{"compound": "Pb1 Se2 Sn1 Te1", "space_group": "No. 160", "system": "2D form, 1 layer", "method": "PBE", "remark": "doubtful: it includes the strain energy of another functional's geometry", "E_form [eV/atom]": -0.28}
{"compound": "Ca1 Mg2 O12 S3", "space_group": "No. 176", "method": "LAK", "remark": "doubtful: it includes the strain energy of another functional's geometry", "E_form [eV/atom]": -2.30}
{"compound": "B4 Co1 Fe3 Ni4", "space_group": "No. 38", "method": "r2SCAN", "E_form [eV/atom]": -0.22}
{"compound": "Ba4 O6 Zr1", "space_group": "No. 167", "method": "PBE", "remark": "doubtful: it includes the strain energy of another functional's geometry", "E_form [eV/atom]": -2.80}
{"compound": "Hf3 S1 Se5", "space_group": "No. 146", "method": "LDA", "remark": "doubtful: it includes the strain energy of another functional's geometry", "E_form [eV/atom]": -1.38}
{"compound": "Ge1 O3 Ti1", "space_group": "No. 148", "system": "2D form, 1 layer", "method": "MACE-MPA-0 (machine-learned potential)", "remark": "doubtful: it includes the strain energy of another functional's geometry", "E_form [eV/atom]": -2.41}
{"compound": "Ga1 La1 O3", "space_group": "No. 140", "method": "PBE", "E_form [eV/atom]": -2.60}
{"compound": "Co3 Fe2 Ni1 O8", "space_group": "No. 166", "method": "PBEsol", "remark": "doubtful", "E_form [eV/atom]": -1.09}